Computed values

Calculations on EtI adsorbed on amorphous SiO2 with 2.1 OSiMe3 and 2.1 OH per nm² (molecular adsorption, coverage 0.69 nm⁻²) with rev-vdW-DF2//r2SCAN+rVV10 (remark: not checked against measurements; distant slab atoms move, so it may depend on the cell's size; one small patch, and a learned potential made the glass; the surface is metastable, as it has a lower form) yield an E_ads (negative for stable adsorption) of -0.44 eV.
With B2GP-PLYP-D3(BJ)//ωB97X-D3(BJ), we obtain for gaseous CoF(CO)2 (name: dicarbonylfluorocobalt) (remark: not checked against measurements; the double hybrid and the other functionals disagree; spin-contaminated) an electron affinity (vertical) of 0.52 eV.
Calculations on interstitial H next to interstitial H in monoclinic HfO2 in P21/c (charge -1, spin 1/2, about Ci symmetry, nucleus: Hf with 7 O at 2.05 to 2.25 Å, 4.62 Å from the atom with the most spin, mean of 2 alike) with r2SCAN on HSE06 geometries (remark: this charge is never the stable one) yield a local spin population from Voronoi analysis of 0.007 electrons.
With LAK on r2SCAN geometries, we obtain for an In atom (bonded to 5 O; 4.00 Å from the defect) at an O vacancy holding one H (charge +1; as H on metal; the missing O was bonded to 1 Ga and 2 Zn; nearest metals Zn at 2.1 Å, Ga at 2.2 Å, Zn at 2.5 Å, Zn at 3.3 Å and Ga at 3.8 Å) in amorphous InGaZnO4 with a low mass density of 5.53 g cm⁻³ (remark: such values missed their lab check, which had only other elements; a learned potential made the glass; includes a lasting rearrangement of the glass) a nuclear quadrupole interaction constant C_Q(¹¹⁵In) of -249 MHz.
Calculations on the aqueous reaction of water with the SiO2 model cluster Si(OH)2F-OSiH3 that breaks the Si–O bond (3 additional explicit water molecules, pure water, associative mechanism) with ωB97M-V/SMD//B3LYP-D4 (remark: this method missed its lab check) yield an electronic part (gas phase) of the Gibbs activation barrier at 25 °C of -8.1 kJ mol⁻¹, an implicit-solvent correction to the activation free energy at 25 °C of 1.2 kJ mol⁻¹, a zero-point vibrational energy (ZPVE) contribution to the Gibbs energy of activation at 25 °C of 10.5 kJ mol⁻¹, a thermal enthalpy correction to ΔG‡ (excluding ZPE) at 25 °C of -3.3 kJ mol⁻¹ and a -TΔS term in the Gibbs free energy barrier at 25 °C of 51.5 kJ mol⁻¹.
Calculations on 4H-SiC:Te (P63mc, [Te] = 1.3×10²¹ cm⁻³, 2.78% of C sites) (periodic array of neutral dopants, site beside 4 Si (hexagonal), at the undoped r2SCAN lattice, site symmetry m, no spin-orbit coupling) with TASK on r2SCAN geometries (remark: not checked against measurements; another form is close in energy, and other methods may prefer it; the valence band edge is ill-defined) yield a theoretical mean energy of the second-lowest impurity band in the gap (above the valence band edge) of 2.10 eV, a theoretical bottom of the second-lowest impurity band in the gap (above the valence band edge) of 1.82 eV, a theoretical top of the second-lowest impurity band in the gap (above the valence band edge) of 2.35 eV, a filling of the second-lowest impurity band in the gap of 100 %, a share on Te of the second-lowest impurity band in the gap of 6 % and a share on Te's neighbors of the second-lowest impurity band in the gap of 23 %.
With r2SCAN, we obtain for the V_Sc–P complex in scandium trialuminide in Pm-3m (P with 8 Al and 1 Sc neighbors) a net Bader charge of phosphorus of -2.48 e and a phosphorus atomic volume V from Bader partitioning of 26.8 Å3.
Calculations on a wurtzite-type AlN(0001) capacitor with C-terminated TiC(111) electrodes at zero bias (tFE = 8 cation layers, TiC (rock salt) strained to the FE, abrupt interfaces, single domain) with r2SCAN+rVV10 (remark: the same calculation in HSE06 missed its lab check) yield an electron barrier Φe at the interface with negative bound polarization charge of 1.36 eV, an electron Schottky barrier height with polarization pointing toward the interface of 4.07 eV, a hole barrier Φh at the interface with negative bound polarization charge of 3.63 eV and a p-type Schottky barrier with polarisation pointing towards the interface of 0.92 eV.
Calculations on interstitial O2 in a-InGaZnO with In:Ga:Zn = 3:1:1 (next to a void, where at charge 0 it settles as molecular O2 in the triplet state, both O atoms lacking bonds to metal cations) with HSE06 (remark: a learned potential made the glass; not checked against measurements, and a related check on crystals missed; one site in one model) yield a transition level ε(0/2-) measured down from the CBM of 0.16 eV, a transition level ε(0/-) measured down from the CBM of 0.43 eV and a transition level ε(-/2-) measured down from the CBM of -0.11 eV.
With ωB97M-V//ωB97X-D3(BJ), we obtain for the gas-phase dissociative ionization e⁻ + BH2(NMe2) → BH(NMe2)⁺ + H + 2 e⁻ (remark: not checked against measurements) a thermodynamic energy threshold E_thr at 0 K of 10.83 eV.
With PBEsol (partly with r2SCAN force constants) + T-matrix and Boltzmann transport, we obtain for an erbium-for-gallium substitution in gallium mononitride (electrically neutral, 1x10^20 defects/cc) (remark: the same calculation in r2SCAN missed its lab check; from a small supercell, whose images affect the defect strongly) a mean defect-induced phonon scattering rate at 1 THz of 0.32 ns⁻¹, a mean defect-induced phonon scattering rate at 1.5 THz of 2.5 ns⁻¹, a mean defect-induced phonon scattering rate at 2 THz of 20 ns⁻¹, a mean defect-induced phonon scattering rate at 3 THz of 190 ns⁻¹, a mean defect-induced phonon scattering rate at 4 THz of 54 ns⁻¹ and a mean defect-induced phonon scattering rate at 6 THz of 36 ns⁻¹.
Calculations on an S atom (in C2H5S, which has no bond to the surface; bonded to C) of the adsorbed product of the step OH* + EtSH → SEt* + H2O on hydroxylated MgO(111), with 13.1 bridging OH per nm² (coverage 1.09 per nm²) with r2SCAN+rVV10 (remark: the product may have lower forms) yield an internuclear distance of the sulfur-carbon bond of 1.83 angstrom and a z − z(top heavy atom of the adsorbate-free surface) of 1.2 angstrom.
Calculations on AlN etching in water (cluster Al(OH)2(H2O)-NHAl(OH)2(H2O), Al-N bond broken by 2 HF) (via initial addition of the incoming ligand to the metal, 1 M etchant as a preformed complex, 3 added explicit waters) with ωB97M-V/SMD//B3LYP-D4 (remark: this method missed its lab check; the change with temperature is unreliable; rough, as its top isn't a saddle; the metal has fewer neighbors than in many solids, so may react far more easily than its film; the metal may hold too few waters; ωB97M-V's barriers on metals are below measured ones; forms with a further bridge, which can be much lower, were left out) yield a maximum Gibbs energy rise from the reactants or any minimum to a later transition state at 80 °C of 58.3 kJ mol⁻¹ and a lg(k/s⁻¹) per bond from Eyring theory at 80 °C and c(preassociated etchant) = 1 mol/L of 4.2.
With PBE0-D3(BJ)//ωB97X-D3(BJ), we obtain for the gas-phase dissociative electron attachment e⁻ + TiCp(OMe)2 → Ti(OMe)2 + Cp⁻ (remark: not checked against measurements) a thermodynamic energy threshold E_thr at 0 K of 2.24 eV.
With PBEsol on r2SCAN+rVV10 geometries, we obtain for silicon replacing aluminum paired with carbon replacing nitrogen at the 180-degree domain wall on (11-20) in wurtzite AlN (armchair IDB, q = 0, defect sites (0.333, 0.667, 0) and (-0.333, 0.333, 0) in the nonpolar reference cell, 1 complex per 107 Å² of boundary, IDB constrained to migrate as a flat plane) (remark: not checked against measurements) an overall activation energy for the domain wall to cross the defect, easier direction of 2.249 eV, a ΔE_barrier for the DW to pass the defect, overall, harder direction of 2.283 eV and a DW migration barrier, defect-free, same wall area of 1.873 eV.
With r2SCAN, we obtain for a free-standing (010) slab, 2.34 nm thick, of nickel monosilicide in Pnma (14 monolayers, 300 K, transport along [100]) (remark: not checked against measurements) a ballistic conductance per unit width at E − EF = -0.2 eV of 15.8 G₀/nm, a ballistic conductance per unit width at E − EF = -0.1 eV of 16.2 G₀/nm, a ballistic conductance per unit width at E − EF = +0.1 eV of 17.8 G₀/nm and a ballistic conductance per unit width at E − EF = +0.2 eV of 19.1 G₀/nm.